* otherwise clean GaN(10-10), reaction GaCl2* → GaCl* + Cl* (decomposition of an adsorbed fragment; the group's Cl moves to a surface N atom that is two bonds from its site, and its Ga atom bonds to a surface Ga atom that is three or more bonds from its site) at two bonded surface atoms (Ga-H and N-GaCl2), 1.32 nm² cell: r²SCAN+rVV10 (remark: not checked against measurements; the surface rearranged as it relaxed) energy of reaction 2.45 eV, reaction energy to the product at the most stable site found -0.27 eV
* TiAlN2 (I41/amd), Cd on N's site, an ordered alloy: optB86b-vdW on r²SCAN geometries (remark: not checked against measurements) solution energy of Cd relative to bulk Cd and N₂ 12.25 eV
* unsupported ultrathin film of rutile-phase TiO₂ (P42/mnm) consisting of 6 cation planes parallel to (110), 2×1 cell with bare faces: 1 Al substituted for Ti, 1 H_i, 38 Å² cell, dopant layer = outermost cation layer: PBEsol on r²SCAN+rVV10 geometries (remark: not checked against measurements) solution energy (taking up corundum and H2O and giving off rutile TiO2) -0.058 eV per Al, ΔE_vac(doped) − ΔE_vac(undoped) with ΔE_vac taken as dopant-side face minus far face -0.85 eV
* ordered Hf₀.₅Zr₀.₅O₂ (P2₁), Cd atom occupying a Zr lattice site (Cd_Zr), chemically ordered alloy: r2SCAN meta-GGA (remark: this charge state isn't settled) r_min(Cd–O), charge state q = +1 2.12 Å, off-center displacement of Cd (charge state +1) 0.03 Å
* O vacancy with added SH near the interface of amorphous SiO₂ on amorphous InGaZnO₄, distance from interface 1 into the amorphous InGaZnO₄: 0.8 Å: r2SCAN meta-GGA (remark: one site in one model; the passivant doesn't stay bonded at the defect; this method missed its lab check) O-H bond distance, charge state +5 0.981 Å, O-H stretch harmonic vibrational frequency in the +5 charge state 3491 cm^-1, anharmonic ν̃(O–H) stretch, charge state +5 3280 cm^-1, harmonic ω(O-D) at charge state +5 2542 cm^-1, O-D local vibrational mode (LVM) frequency with anharmonic correction, charge state +5 2429 cm^-1
* c-In₂O₃, In vacancy paired with the O vacancy (V_In–V_O), 6-coordinate In site, mean In–O bond length 2.19 Å, spin-only moments 2 μB (charge +3) and 1 μB (charge +2): DD-r²SCAN (remark: the same atoms are lower as another defect; the host also self-traps holes; such values missed their lab check) vertical optical transition energy for hole ionization at q = +3 2.06 eV
* amorphous In-Ga-Zn oxide (In:Ga:Zn = 5:1:3), O atom (bonded to 3 In and 1 Zn; 2.88 Å from the defect) at an O vacancy (charge +2; the missing O was bonded to 2 In and 2 Zn; nearest metals Zn at 2.4 Å, In at 2.6 Å, Zn at 2.6 Å, In at 2.7 Å and In at 3.3 Å): LAK on r²SCAN geometries (remark: such values missed their lab check; a learned potential made the glass; includes a lasting rearrangement of the glass) NQCC C_Q for ¹⁷O -2.19 MHz
* the gas-phase insertion AlH(CH3)2 + SiHCl → Al(SiH2Cl)(CH3)2: collision theory for hard spheres 5 Å across (remark: not checked against measurements; no saddle was found, and the real rate may be far lower; may be far slower at low pressure) upper bound on log10 k_HPL at 100 °C (k in cm³/molecule/s) -9.4, upper bound on log10 k_HPL at 200 °C (k in cm³/molecule/s) -9.3, upper bound on log10 k_HPL at 300 °C (k in cm³/molecule/s) -9.3, upper bound on log10 k_HPL at 400 °C (k in cm³/molecule/s) -9.3
* Zr-doped Σ13 (31-40)[0001] symmetric tilt grain boundary in hcp Ru, solute concentration at the boundary of 1 atom/0.83 nm²: r2SCAN meta-GGA (remark: not checked against measurements; the host has moments that may be an artifact) ΔE_seg,FS from substitutional bulk Ru, solute in as-cleaved position, negative if bound -1.68 eV
* an extra Tl atom in porous organosilicate glass (SiCOH) with two methyl groups to three Si, charge 0, mean over cells' lowest sites: DD-PBE0 on r²SCAN geometries (remark: not checked against measurements; the glass is a bond-switching model) solution energy relative to a free Tl atom -0.16 eV
* a shorted capacitor of wurtzite Zn0.67Mg0.33O (0001) between Ru(0001) electrodes, 8 cation planes thick, ordered alloy with zigzag chains of the rarer cation, hcp Ru strained to fit the film, abrupt single-domain model: PBEsol on r²SCAN+rVV10 geometries (remark: the same calculation in HSE06 missed its lab check; a band edge is near the Fermi level in r2SCAN+rVV10, so carriers may spill into the film) n-type Schottky barrier with polarisation pointing away from the interface -0.48 eV, Φn (P pointing toward the interface) 0.47 eV, Schottky barrier for holes ΦBp (P away from the contact) 2.08 eV, hole barrier height for polarization directed toward the interface 1.13 eV
* gaseous Ti(GeH2F)F3: ωB97X-D3(BJ) dipole moment μ 3.16 D
* pristine Al(111), ordered monolayer of the amine C8H19N (R-NH2 → RNH2*, R = octyl), packing density 4.84 molecules/nm², 1 per supercell: r²SCAN+rVV10 on rev-vdW-DF2 geometries (remark: not checked against measurements; a thicker slab binds a little more weakly) energy change per molecule on reaction of the gas with the uncoated surface (negative if energy is released) -1.19 eV
* amorphous ternary oxide containing gallium and zinc in a mole ratio of 1 to 2, Zn atom (bonded to 4 O at 1.93 to 2.10 Å), quenched sample no. 5, free of defects: r²SCAN with semicore states (remark: such values missed their lab check; a learned potential made the glass) ⁶⁷Zn NQCC (C_Q) 36.5 MHz
* glassy Ga₂O₃, Ga atom (bonded to 5 O at 1.90 to 1.96 Å), quenched sample no. 8, free of defects: LAK on r²SCAN geometries (remark: such values missed their lab check; a learned potential made the glass) ⁷¹Ga quadrupole coupling C_Q (eQV_zz/h) 28.3 MHz
* H₃PO₄-induced splitting of Si(OH)₂F-OSiH₃ (SiO₂ model cluster) at its Si–O bond under aqueous conditions, microsolvated with 1 extra H2O, 1 mol·L⁻¹ etchant, associative (via adduct): PBE0-D3(BJ)/SMD//B3LYP-D4 (remark: this method missed its lab check; in ωB97M-V/SMD it lies below a neighboring minimum, so is no barrier from that side) G(TS3, Si-O breaking) − ΣG(isolated reactants) at 25 °C 51.8 kJ mol⁻¹